First-principles data

## Mo(CH3)Cl4* + H* -> MoCl4* + CH4* on Mo (321)
optB88-vdW//rev-vdW-DF2 results
remark: the same calculation in rev-vdW-DF2 missed its lab check; the barrier may be far too high, as the path may not begin at the reactant's lowest pose
E_act vs. separately adsorbed reactants: 1.50 eV

## reaction of adsorbed Al(C2H5)3 with adsorbed TiBr4 to give adsorbed Al(C2H5)3Br and adsorbed TiBr3 on Al-terminated γ-TiAl(110)
optB88-vdW//rev-vdW-DF2 results
remark: the same calculation in rev-vdW-DF2 missed its lab check; the saddle is only one stage's, and another may be higher; DFT didn't follow the whole path
E_act vs. separately adsorbed reactants: 0.48 eV

## CHCHCHCHCCHC* + O* -> CCHCHCHCCHC* + OH* on Ir (111)
optB88-vdW//rev-vdW-DF2 results
remark: the same calculation in rev-vdW-DF2 missed its lab check
E_act vs. separately adsorbed reactants: 1.59 eV

## CH2CHCO* + O* -> CHCHCO* + OH* on Ru (0001)
r2SCAN+rVV10//rev-vdW-DF2 results
remark: the same calculation in rev-vdW-DF2 missed its lab check
E_act vs. separately adsorbed reactants: 1.61 eV

## the reaction Ti(N(CH3)2)4* + H* → Ti(N(CH3)2)3* + HN(CH3)2* on Si-terminated C54-TiSi2(111)
optB88-vdW//rev-vdW-DF2 results
remark: the same calculation in rev-vdW-DF2 missed its lab check; a lower path, on which other bonds change too, may exist; the barrier may be far too high, as the path may not begin at the reactant's lowest pose; only an estimate, as no saddle converged
E_act vs. separately adsorbed reactants: 1.26 eV

## the reaction MoBr4* + SiH3* → MoBr3* + SiH3Br* on Si-terminated Mo3Si(110)
rev-vdW-DF2 results
remark: this method missed its lab check; only an estimate, as no saddle converged
E_act vs. separately adsorbed reactants: 0.96 eV

## reaction Ni(iPr-amd)2* + H* → Ni(iPr-amd)* + HiPr-amd* on Ni-terminated δ-Ni2Si(100) (axes b < a < c), HiPr-amd: N,N'-diisopropylacetamidine, iPr-amd: N,N'-diisopropylacetamidinate
RPBE//rev-vdW-DF2 results
remark: only an estimate, as no saddle converged
E_act vs. separately adsorbed reactants: 1.58 eV

## elementary step Ti(NH)F4* + H* → Ti(NH)F3* + HF* on N/Ti-terminated TiN(100)
r2SCAN+rVV10//rev-vdW-DF2 results
remark: the same calculation in rev-vdW-DF2 missed its lab check; a reactant or product has no intact minimum
E_act vs. separately adsorbed reactants: 1.70 eV